DFT results

According to HSE06 on r2SCAN geometries, an In atom (bonded to 5 O; 3.38 Å from the defect) at an O vacancy (charge 0; the missing O was bonded to 1 In and 2 Ga; nearest metals Ga at 1.5 Å, In at 1.7 Å, Ga at 2.5 Å, Zn at 3.3 Å and In at 3.4 Å) in low-density a-InGaZnO<sub>4</sub> (ρ = 5.53 g/cm³) (remark: such values missed their lab check, which had only other elements; a learned potential made the glass) has a quadrupole coupling constant C_Q of ¹¹⁵In of 322 MHz.